Calculated properties

Hf3Ga5 (Pmmm); PET-MAD-S 1.6 (machine-learned potential); lowest optical phonon at the zone centre (negative if imaginary) 81.49 cm⁻¹
Pt4Cu (I4/mmm); EAM (force field); lowest optical phonon at the zone centre (negative if imaginary) 64.93 cm⁻¹
CaPtAl2 (R3m); GGA-PBEsol; lowest optical phonon at the zone centre (negative if imaginary) 129.9 cm⁻¹; resistivity from phonons at 300 K (in the basal plane) 12.48 μΩ cm; resistivity from phonons at 300 K (along c) 27.14 μΩ cm; electron-phonon coupling constant λ 0.399; electrons' mean free path at 300 K 9.861 nm
MoNbS2Se2 (P-6m2), on the lattice of MoVS2Se2; r²SCAN+D3(BJ); lowest optical phonon at the zone centre (negative if imaginary) 29.44 cm⁻¹
AlWN3 (Ama2); GGA-PBEsol; lowest optical phonon at the zone centre (negative if imaginary) 55.67 cm⁻¹; mean electronic relative permittivity 6.233; long-wavelength refractive index (mean over directions) 2.497
C15 TiCo2; AM05; lowest optical phonon at the zone centre (negative if imaginary) 21.20 cm⁻¹
Cu2Al (I4/mmm), on the lattice of Au2Al; r2SCAN meta-GGA; lowest optical phonon at the zone centre (negative if imaginary) 80.85 cm⁻¹
La2AgCu (Amm2); HSE06 hybrid DFT; lowest optical phonon at the zone centre (negative if imaginary) 65.65 cm⁻¹